formula, case, functional, remark, "Bader net charge of the atoms supplied by the gas, at the transition state [e]"
"bare α-quartz SiO2(0001), closed by siloxane bridges", "reaction ZrCl4 → ZrCl3* + Cl* (dissociative adsorption), 1.44 nm² cell", r²SCAN+rVV10, charges from the smooth valence density, -0.02